Calculations on the reaction O-Hf(NEtMe)3* + O3 → O-Hf(NEtMe)2(NMeCHMe-OOOH)* (oxidant's insertion; following O-H* + Hf(NEtMe)4 → O-Hf(NEtMe)3* + HNEtMe; the grafted Hf is bonded to two O of the surface) on hydroxylated monoclinic-phase HfO$_2$ ($\bar{1}$11), OH site density 2.3 per nm² terminal plus 2.3 per nm² bridging (cell cross-section 1.31 nm² parallel to the surface) with rev-vdW-DF2//r2SCAN+rVV10 (remark: not checked against measurements; a barrierless path may exist; a higher saddle may lie on the way; a lower path may exist; a spin crossing wasn't calculated; one determinant describes ozone poorly) yield an activation barrier (from an intermediate) of 0.76 eV, a transition-state energy (relative to the separated reactants) of -0.90 eV and a reverse barrier of 1.53 eV.
Calculations on the ligand transfer O* + PCl3 → O-PCl2* + Cl*, which hands Cl to a top Si atom (originally bonded to 4 O) on amorphous SiO2 with 1.4 free OH per nm² (1.45 nm² cell) with ωB97M-V//r2SCAN+rVV10 with a CCSD(T) cluster correction (remark: not checked against measurements; one patch of a glass that a learned potential made; the site is in a strained three-membered ring; the surface is metastable, as it has a lower form) yield an activation barrier (from the adsorbed state) of 1.70 eV, a transition-state energy (relative to the separated reactants) of 1.18 eV, a reverse barrier of 2.79 eV and an overall barrier (largest rise from any state to a later one) of 1.70 eV.
Calculations on the etch step (*Ge)3GeCl + H2O(g) → (*Ge)2GeCl(OH) + *GeH (H2O breaking the Ge-Ge back bond) on Ge(111) with a single chlorine atom chemisorbed on each first-layer germanium atom (computational cell spanning 1.25 nm² in the surface plane) with rev-vdW-DF2//r2SCAN+rVV10 (remark: r2SCAN+rVV10 missed its lab check on barriers) yield an activation barrier (from the adsorbed state) of 2.16 eV, a transition-state energy (relative to the separated reactants) of 2.04 eV, a reverse barrier of 1.00 eV and an overall barrier (largest rise from any state to a later one) of 2.16 eV.
Calculations on the reaction Si-H* + SiH2I2 → Si-I* + SiH3I on H-capped silicon (100)-(2×1) surface, one H on each atom of the dimers (cell footprint 1.18 nm²) with HSE06-D3(BJ)//r2SCAN+rVV10 (remark: r2SCAN+rVV10 missed its lab check on barriers) yield an activation barrier (from the adsorbed state) of 1.36 eV and a transition-state energy (relative to the separated reactants) of 0.74 eV.